Calculated properties

otherwise clean Si(001)-2×1, band of the Si-H stretch of SiH bonded to three Si (2 modes per cell) at the reacting site before the step H* + H* → H2(g) (at the two atoms of one dimer (Si-H and Si-H)), 2.4 nm² cell by r2SCAN+rVV10 (remark: not checked against measurements; this method's intensities are noisy on Si and Ge, and weak ones by twofold or more) => infrared intensity (per cell, field normal to the surface) 30 km/mol
amorphous SiO2 slab bearing 4.1 OH per square nanometer of surface, band of the O-H stretch of OH bonded to Si (2 modes per cell) at the reacting site before the step O-H* + Si(nPr)(OMe)3 → O-Si(nPr)(OMe)2* + MeOH, A_cell = 1.5 nm² by rev-vdW-DF2 (remark: not checked against measurements; one small patch, and a learned potential made the glass) => infrared intensity (per cell, field normal to the surface) 60 km/mol